First-principles data

HISS gives substitutional Ti at the Si site near the interface between SiO2 and the polar faces of 4H-SiC (1.3 Å into the 4H-SiC from interface 2, the C face, (000-1), of 4H-SiC against SiO2, at a site bonded to 4 C) (remark: one site in one model; includes a wider rearrangement of the stack; its depth differs with its charge) an effective correlation energy U_eff at charge state -1 of -0.10 eV.
HISS predicts that an Al vacancy near the interface of SiO2 on the polar faces of Al0.25Ga0.75N (5.8 Å into the Al0.25Ga0.75N from interface 1, the metal face, (0001), of Al0.25Ga0.75N against SiO2, at a site bonded to 4 N) (remark: one site in one model; not converged with the cell's size; the same calculation in HSE06 missed its lab check) has an effective correlation energy U_eff at charge state -1 of 0.40 eV.